Simulation summary

La<sub>4</sub>PdGe<sub>8</sub> (Pmm2), at 5 gigapascals by PBE -> density of states N(E) averaged over approximately E<sub>F</sub> ± 0.4 eV 0.519 states/eV per atom
Ag<sub>5</sub>Bi<sub>3</sub>Sb<sub>4</sub> (Pmm2) by PBE -> density of states N(E) averaged over approximately E<sub>F</sub> ± 0.4 eV 0.404 states/eV per atom
HfNbTi<sub>2</sub>O<sub>8</sub> (Cmm2), at 10 gigapascals by r2SCAN (remark: doubtful) -> density of states N(E) averaged over approximately E<sub>F</sub> ± 0.4 eV 0.288 states/eV per atom, electron spin polarization in an energy window around E<sub>F</sub> 68.20 %
CoNi<sub>3</sub>Si<sub>8</sub> (P4/mmm) by r2SCAN -> density of states N(E) averaged over approximately E<sub>F</sub> ± 0.4 eV 0.166 states/eV per atom
TaAsCl (P6<sub>3</sub>mc) by PBE+D3(BJ) -> density of states N(E) averaged over approximately E<sub>F</sub> ± 0.4 eV 0.563 states/eV per atom, total energy with respect to the P-6m2 configuration with 33% unlike-atom pairs -52.73 meV per atom
NaMg14Nb (P-6m2), +3% biaxial strain in the (11-20) plane by PBE -> density of states N(E) averaged over approximately E<sub>F</sub> ± 0.4 eV 0.562 states/eV per atom
Li<sub>2</sub>Zn<sub>2</sub>GaSb (Pm) by PBE -> density of states N(E) averaged over approximately E<sub>F</sub> ± 0.4 eV 0.180 states/eV per atom
Ti7NiSi8 (Pm), -2.25% biaxial strain in the (001) plane by BLYP -> density of states N(E) averaged over approximately E<sub>F</sub> ± 0.4 eV 0.537 states/eV per atom
TaSiC<sub>2</sub> (Pm), -2.25% uniaxial strain parallel to [001] by r2SCAN -> density of states N(E) averaged over approximately E<sub>F</sub> ± 0.4 eV 0.311 states/eV per atom, strain energy E<sub>s</sub> 4.517 meV per atom, uniaxial normal stress (compression negative) -5.171 GPa
Ti<sub>2</sub>TaVGe<sub>2</sub>Si<sub>6</sub> (C2), -3% uniaxial strain parallel to [010] by PBEsol -> density of states N(E) averaged over approximately E<sub>F</sub> ± 0.4 eV 0.320 states/eV per atom, strain energy E<sub>s</sub> 13.62 meV per atom, uniaxial normal stress (compression negative) -10.68 GPa
W<sub>2</sub>TiReS<sub>8</sub> (P3m1), +2% [11-20] uniaxial strain, lateral dimensions fixed by PBEsol (remark: doubtful) -> density of states N(E) averaged over approximately E<sub>F</sub> ± 0.4 eV 0.292 states/eV per atom, electron spin polarization in an energy window around E<sub>F</sub> 10.38 %, largest single-site spin moment (m<sub>max</sub>) 0.303 μB
W<sub>2</sub>MoReS<sub>8</sub> (P3m1), (11-20) biaxial strain, ε = -0.8% by optB88-vdW -> density of states N(E) averaged over approximately E<sub>F</sub> ± 0.4 eV 0.247 states/eV per atom